Within PBE, the (11-20) surface of rhombohedral Al4C3 (8.4 Å slab) is found to have a surface energy of 1.82 J/m^2.
A neutral B interstitial in orthorhombic Co3NiSi8 (#65) (24-atom supercell, referenced to the pure elements) was studied in PBE, where its E_f equals 2.63 eV.
The (11-20) surface of rhombohedral ordered In0.5Ga0.5P0.5Sb0.5 (#160) (4.3 Å slab) was studied in PBEsol, where its valence band maximum below the vacuum level equals 5.15 eV.
O substituting for N (site 3 of 3) in Hf2Zr3N5 (R-3m) (6.67% O) was studied in PBEsol, where its a equals 3.200 Å, its c equals 39.38 Å, its mean dopant–neighbour distance over the 6 closest atoms equals 2.336 Å and its change in cell volume per atom equals 0.064 %.